First-principles data

When monoclinic AlLuO7Si2 (C2, monoclinic) is calculated with r2SCAN+D3(BJ)-ATM, the maximum zone-centre phonon frequency ω_max of the modelled cell is 1026 cm-1 and the mixing energy relative to Lu2Si2O7 and Al2Si2O7 in the C2/m structure is -4.589 meV/atom.
When monoclinic Ca3O4V (P2/c, monoclinic) is calculated with HISS, the calculated energy gap is 4.28 eV.
We ran DFT-r2SCAN on orthorhombic GeNbPdSi (Pmn21, orthorhombic) and found that its volume is 16.5 Å^3/atom.
We ran PBEsol on HSE06 bands+SOC on MgZnO2 (P3m1) (+1.5% uniaxial strain along [0001]) and found that its 300 K electron mobility averaged over x, y and z is 210.5 cm²/Vs, its μ_e along the stress axis at 300 K is 170.8 cm²/Vs and its μ_n (⊥ stress, avg., 300 K) is 230.4 cm²/Vs.
When monoclinic CuGaO4Sn2 (C2/m, monoclinic) (uniaxial strain ∥ [001]: +3%) is calculated with DFT-HSE06, the calculated minimum direct energy gap is 2.506 eV, the E_strained − E_unstrained is 6.287 meV/atom and the axial stress under uniaxial loading (tensile positive) is 4.611 GPa.
When Cs2MoO2S2 (C2/c) (-3.6% biaxial strain in the (001) plane, other dimensions held) is calculated with DFT-r2SCAN (remark: without LO-TO splitting), the maximum zone-center phonon frequency (no LO-TO splitting) is 893 cm-1.
We ran DFT-HSE06 on Mg2GeO4 (Fd-3m) (+2% biaxial strain in the (001) plane) and found that its calculated minimum direct energy gap is 5.030 eV. In experiments on Mg2GeO4 (spinel, Fd-3m), the optical gap is 5.1 eV (film, spectroscopic ellipsometry).
We ran DFT-PBEsol on tetragonal NiPt2Ti (P4/mmm, tetragonal) (keeping the ZrPt2Ni lattice) and found that its average DOS within approximately ±0.2 eV of the Fermi level is 0.437 states/eV per atom, its Fermi velocity averaged over the Fermi surface is 2.240 10⁵ m/s and its maximum atom-resolved spin moment is 0.000 μB.
We ran SevenNet-0 (machine-learned potential) on tetragonal AgBa2CuN (P4/mmm, tetragonal) and found that its Hill-averaged shear modulus G_H is 17.90 GPa, its aggregate Young's modulus Y (VRH) is 47.34 GPa, its C11 is 68.48 GPa, its C12 is 26.18 GPa, its C13 is 29.78 GPa and its C33 is 97.54 GPa.
When Sr2Pd2Ag (Immm) (+1.5% shear strain between [010] and [100]) is calculated with MACE-MPA-0 (machine-learned potential) (remark: without LO-TO splitting), the maximum zone-center phonon frequency (no LO-TO splitting) is 146 cm-1.
When monoclinic PdPt (C2/m, monoclinic) is calculated with WC, the average DOS within approximately ±0.2 eV of the Fermi level is 1.951 states/eV per atom and the Fermi velocity averaged over the Fermi surface is 2.893 10⁵ m/s.
We ran DFT-r2SCAN on NaPdO6Br (P312) and found that its static relative permittivity is 9.0.
When orthorhombic AgCsMgS2 (Cmme, orthorhombic) is calculated with DFT-HSE06, the volume is 28.3 Å^3/atom.
We ran PET-OMat-S (machine-learned potential) on monoclinic NiP2 (under biaxial strain of +3% in the (010) plane, other dimensions fixed) and found that its lowest q = 0 optical phonon frequency ν_opt (minus sign if imaginary) is 121.9 cm-1.
When Au2CaSiTe4 (I-42m) is calculated with DFT-PBEsol, the volume is 31.5 Å^3/atom.
We ran GAM on MnCo2Zn4 (R-3m) and found that its net spin moment is 0.87 μB/atom.